Calculated properties

Q: What does HSE12 give for Ca2LaC2 [R-3m]?
A: The density of states within about 0.2 eV of the Fermi level is 0.992 states/eV per atom.

Task: estimate the r²SCAN result for ordered Ba2Zn0.25Cd0.75 [C2/m, no. 12].
Answer: mean distance from Zn to its 8 nearest neighbours 3.561 Å and mean distance from Cd to its 8 nearest neighbours 3.607 Å

Q: What does r2SCAN+D4 give for Cs3K2AgSb2 [R-3m, no. 166]?
A: The formation energy is -0.53 eV per atom.

Q: What does r²SCAN give for Be2Au [Fd-3m]?
A: The density is 10.88 g/cm³, the mean distance to the nearest neighbour is 2.394 Å, the lattice constant a is 6.403 Å and the mean distance from the Au site to its 16 nearest neighbours is 2.684 Å.